Calculated properties

compound, space group, case, method, remark, result
tungsten film growth reaction W(C6H6)2(g) + 12 HCOOH(g) → W(s) + 24 CO(g) + 18 H2(g), -, -, rev-vdW-DF2, "this method missed its lab check, putting depositions too far uphill", electronic reaction energy 27.21 eV; reaction free energy with each gas at 1 bar (200 °C) 2.98 eV; reaction free energy with each gas at 1 bar (300 °C) -1.08 eV; reaction free energy with each gas at 1 bar (400 °C) -5.16 eV
CH3 adlayer on Al-terminated NiAl(100), -, surface cell area 1.0 nm², rev-vdW-DF2, -, work function (8.0 per nm²) 4.58 eV; mean Bader charge per adsorbate (8.0 per nm²) -0.71 e; work function (9.0 per nm²) 4.66 eV; mean Bader charge per adsorbate (9.0 per nm²) -0.70 e; work function (10.0 per nm²) 4.55 eV; mean Bader charge per adsorbate (10.0 per nm²) -0.71 e
O vacancy plus S close to the interface between Al2O3 and the (0001) face of GaN, -, "interface 1 between GaN (Ga face, (0001)) and amorphous Al2O3, 0.8 Å into the Al2O3", HISS, one site in one model; a metastable level in HSE06; includes a wider rearrangement of the stack; the same calculation in HSE06 missed its lab check, transition level above valence band of GaN (+2/+1) 1.75 eV
ZrC, "Fm-3m, #225", "bismuth diffusing by the vacancy mechanism, on the C sublattice, in a pair with one C vacancy", RPBE on r2SCAN geometries, not checked against measurements, solute-vacancy binding energy (positive if they attract) 0.22 eV
(-111)-oriented monoclinic ZrO2 after surface hydroxylation (4.5 × 10¹⁴ OH/cm² in bridging sites), -, "surface Zr atom (bonded to 8 O; 1.9 Å below the adsorbate-free surface's top heavy atom) beside intact adsorbed SiMe3(OEt), adsorbate coverage of 0.75 per nm²", r2SCAN+rVV10, a bond of the surface opens, shortest bond length Zr-O 2.06 Å; longest bond length Zr-O 2.36 Å
the reaction Ti(N(CH3)2)3Cp(g) + 3/2 (CH3)2NNH2(g) → TiN(s) + CpH(g) + 3/2 HN(CH3)2(g) + 3 CH3NCH2(g) + H2(g) + 1/2 NH3(g), -, -, RPBE//rev-vdW-DF2, "this method missed its lab check, putting depositions too far uphill", electronic reaction energy -0.18 eV; reaction free energy with each gas at 1 bar (200 °C) -4.00 eV; reaction free energy with each gas at 1 bar (300 °C) -4.68 eV; reaction free energy with each gas at 1 bar (400 °C) -5.36 eV
amorphous gallium zinc oxide with an atomic Ga:Zn ratio of 1:2, -, "Zn atom (with a share of the trapped electrons; neighbours O at 1.99, 2.02 and 2.03 Å; nearest metal Zn at 2.61 Å; 1.51 Å from the defect) at an O vacancy (charge 0; the missing O was bonded to 4 Zn; nearest metals Zn at 1.5 Å, Zn at 1.6 Å, Zn at 1.9 Å, Zn at 2.2 Å and Zn at 3.1 Å)", LAK on r2SCAN geometries, such values missed their lab check; a learned potential made the glass, quadrupole coupling C_Q of ⁶⁷Zn 16.5 MHz; field-gradient asymmetry η 0.71
gaseous MnOF, -, name: fluorooxomanganese, binary-encounter-Bethe (BEB) theory on G0W0 levels//ωB97X-D3(BJ), not checked against measurements; spin-contaminated, total electron-impact ionization cross section at 100 eV 6.38 Å²; total electron-impact ionization cross section at 200 eV 5.82 Å²; total electron-impact ionization cross section at 500 eV 3.87 Å²; total electron-impact ionization cross section at 1000 eV 2.48 Å²
InGaZnO4 with an amorphous structure, -, "reaction In-O + HF → In-F + H-O of one molecule with one In-O bond, one representative bond of length 2.13 Å between the attacked In (bound to 6 O) and the departing O (bound to 1 Ga and 2 In, at 98° and 136° to the bond)", r2SCAN+rVV10, a learned potential made the glass; other bonds change too; the molecule falls apart with no barrier; the attacked bond doesn't fully break, zero-point correction to the reaction energy (from the free gas and the empty glass) 0.10 eV
P on S's site in free-standing monolayer MoS2 (2H) under 2% biaxial compression, -, -, HSE06, depends on the cell's size; such values missed their lab check, transition level above valence band (+1/0) -0.22 eV; transition level below conduction band (+1/0) 2.72 eV; transition level relative to the vacuum level (+1/0) -6.50 eV
"Pca2₁ HfO2 with 6.25% Lu on cation sites, compensated by vacancies on 1.56% of O sites", -, "on a (111) polar-phase template at 0% epitaxial strain, in its own energetically favored orientation, one Hf30Lu2O63 quasirandom configuration", r2SCAN+rVV10, -, effective coordination number of Lu 6.3; mean bond length of Lu 2.215 Å; effective coordination number of Hf 6.7; mean bond length of Hf 2.129 Å; effective coordination number of O 3.4; mean bond length of O 2.132 Å
cubic GaP, -, "hydrogen in an interstitial position (H(i)), charge state +1", PBEsol (partly with r2SCAN force constants) + T-matrix, "not checked against measurements; the defect's scattering is probably a little low; a charged defect's resonance can depend on the cell's size; rough, as an atom is too loosely held to be harmonic", "lowest resonant phonon-scattering frequency (sharp or broad, from the scattering phase shifts) 1.6 THz"
Ga3AlP4, P-43m, "Si on P's site, an ordered alloy", HSE06, not converged with the cell's size; not checked against measurements, emission width at 300 K (electron capture at charge 0) 0.32 eV
gas-phase ion-pair formation e⁻ + SbH2(NMe2) → SbH2⁻ + NMe2⁺ (rearranged) + e⁻, -, -, r2SCAN-D4//ωB97X-D3(BJ), not checked against measurements, thermochemical threshold energy at 0 K 6.51 eV
outward diffusion of F at the Ni/Si-terminated NiSi(111) surface, -, "axes b < a < c, the most weakly bound atom of an adsorbed layer of 10.4 F atoms/nm² (8 per cell), with the others left on the surface, from its most stable site 2.15 to 4.3 Å deep to that up to 2.15 Å deep", RPBE on rescaled rev-vdW-DF2 geometries, "not checked against measurements; a host atom moved far off its site; the saddle leads to a state with a displaced host atom; not the effective barrier, as the route passes a lower minimum that would trap the atom", energy of the saddle point relative to the starting site (without zero-point energy) 0.86 eV
amorphous In-Zn oxide (In:Zn = 1:5), -, "Zn atom (bonded to 4 O and 1 H; to 5 O without the defect; 1.70 Å from the defect) at an O vacancy holding one H (charge -1; as H on metal; the missing O was bonded to 4 Zn; nearest metals Zn at 1.7 Å, Zn at 1.8 Å, Zn at 1.9 Å, Zn at 2.1 Å and Zn at 3.2 Å)", r2SCAN, "such values missed their lab check; a learned potential made the glass; it may ionize in a larger cell; metals trap two of the electrons, and in HSE06 such forms are almost never as stable as charge +1", quadrupole coupling C_Q of ⁶⁷Zn 9.4 MHz; field-gradient asymmetry η 0.69